First-principles data

Compound; Space group; Theory; Theoretical VBM–CBM gap [eV]
MgV6O14(OH)2·2H2O; P1, No. 1; r2SCAN+U; 1.33
CeK2Br4Cl2; C2/m, No. 12; r2SCAN+rVV10; 1.46
Rb2SnBrCl5; I4mm; hybrid DFT (HSE06); 3.30
AgPd(IO3)3; P-1; hybrid DFT (HSE06); 3.31